DFT results

an independent-particle absorption spectrum (r²SCAN+U+rVV10) gives RbMoBr$_3$Cl$_3$ (space group Cm, no. 8) a limiting solar efficiency of a film 30 nm thick of 9.8 %.

an independent-particle absorption spectrum (r²SCAN+rVV10, shifted to HSE06's gap) predicts that chalcostibite CuSbS$_2$ has a limiting solar efficiency of a film 30 nm thick of 12.6 %, a calculated height of the onset of absorption above the band gap of 0.11 eV, a birefringence at 589 nm of 0.211 and a refractive index at 589 nm of 4.05.

an independent-particle absorption spectrum (r²SCAN+rVV10, shifted to HSE06's gap) gives ZrNiSn half-Heusler a limiting solar efficiency of a film 30 nm thick of 7.67 %, a calculated height of the onset of absorption above the band gap of 0.64 eV, a birefringence at 589 nm of 0.000 and a refractive index at 589 nm of 4.35.

an independent-particle absorption spectrum (r²SCAN+rVV10, shifted to HSE06's gap) predicts that In$_2$AlN$_3$ (space group Cmc2$_1$, no. 36) has a limiting solar efficiency of a film 30 nm thick of 6.2 %, a calculated height of the onset of absorption above the band gap of 0.03 eV, a birefringence at 589 nm of 0.041 and a refractive index at 589 nm of 2.64.

an independent-particle absorption spectrum (r²SCAN+rVV10, shifted to HSE06's gap) predicts that InAlSeS$_2$ (space group Cmc2$_1$, no. 36) has a limiting solar efficiency of a film 30 nm thick of 2.0 %, a calculated height of the onset of absorption above the band gap of 0.24 eV, a birefringence at 589 nm of 0.068 and a refractive index at 589 nm of 2.62.